compound	symmetry	case	method	remark	result
kotulskite (PdTe)	P63/mmc	(10-10) surface, 7.2 Å film	PET-OMat-S (machine-learned potential)	-	surface energy 0.33 J/m2
In4Se3S	-	neutral In vacancy defect (VIn) (site 3 of 8) in a sheet, relative to the pure elements, supercell of 32 atoms	PBEsol	doubtful: the cells may differ in a second way, such as a distortion that only some of them made, so their differences needn't come from the stated change	defect formation energy 2.37 eV
hexagonal MoIr6Rh	P-6m2, No. 187	neutral Ir vacancy defect (VIr) (site 1 of 2), relative to the pure elements, supercell of 24 atoms	r2SCAN	-	defect formation energy 1.63 eV
Ta2WVS8	P3m1	neutral Ta vacancy (site 2 of 2), 36-atom cell	rVV10	doubtful	net spin moment of the cell 2.845 μB
Cs2KNiF6	Fm-3m	Rb substituting for Cs, 1 in 8	AM05	-	density of states within about 0.4 eV of the Fermi level 0.342 states/eV per atom; spin polarisation near the Fermi level 63.03 %; net spin moment of the cell 4.016 μB; largest spin moment on one atom 0.774 μB
(110)-oriented tetragonal Ni3InAl2 surface	P4/mmm, No. 123	8.3 Å thick film	PBEsol	-	work function 4.68 eV
Pd5Cu4	I4/mmm	neutral Cu-on-Pd antisite (next to 6 Cu and 6 Pd), 27-atom cell	r2SCAN+D3(BJ)-ATM	-	density of states within about 0.4 eV of the Fermi level 0.778 states/eV per atom
(100)-oriented tetragonal Fe2NiGa surface	I4/mmm, No. 139	3.5 Å thick film	HSE06	-	work function 4.34 eV
Nb2Co	I4/mcm	-	r2SCAN	-	lattice constant a 6.078 Å; lattice constant c 5.000 Å; density 8.800 g/cm³; mean distance to the nearest neighbour 2.569 Å; shortest distance between two atoms 2.500 Å
Au3Ag2In2	C2/m	(100) surface, 11.8 Å film	MS-PBEl	doubtful: it includes the strain energy of another functional's geometry	surface energy 0.64 J/m2
monoclinic HfSi2 (hafnium disilicide)	C2/c, No. 15	Rh at the Si position (RhSi) (next to 4 Hf and 4 Si), 1-in-20 replacement	HSE06	-	density of states within about 0.4 eV of the Fermi level 0.232 states/eV per atom
Ga2S2Te	R-3m	sheet, 2 layers	r2SCAN+D4	-	work function 5.41 eV